First-principles data

cubic In2O3, C-on-O substitution, charge +3, spin 1/2, about C1 symmetry, nucleus: In with 5 O at 2.09 to 2.18 Å, 4.19 Å from the atom with the most spin by HSE (remark: this charge is never the stable one; the isotropic part lacks core polarization) -> isotropic part of the ¹¹⁵In hyperfine interaction 56.4 MHz, anisotropic ¹¹⁵In hyperfine interaction constant b (A∥ = a + 2b) 2.03 MHz